Simulation summary

* Mo2ZnO4 (molybdenum zinc oxide) in Fd-3m, cubic: WC DOS within ~0.4 eV of EF 0.507 states/eV per atom
* AgCo4Ni3 intermetallic in P3m1, trigonal, under biaxial strain of -2.25% in the (0001) plane: optB88-vdW DOS within ~0.2 eV of EF 1.008 states/eV per atom, spin polarization near EF -66.25 %, maximum local spin moment 1.625 μ_B
* In4SnSb2Se in I-42m, tetragonal: HSE computed smallest valence-to-conduction band gap at the same k-point 0.189 eV
* C50H48N6Se2 in P-1: r²SCAN+D3(BJ) volume 9.8 Å³ per atom